Simulation summary

formula; symmetry; system; method; remark; E_int − E_min, with E_int for the true interstitial and E_min for the lowest-energy form, on a host site [eV]
hexagonal hafnium diboride; P6/mmm, No. 191; interstitial zinc (Zn_i) diffusion; r²SCAN; not checked against measurements; 3.33
hexagonal Ta5N6; P63/mcm, No. 193; interstitial zirconium (Zr_i) diffusion; PBEsol on r2SCAN geometries; not checked against measurements; 0.00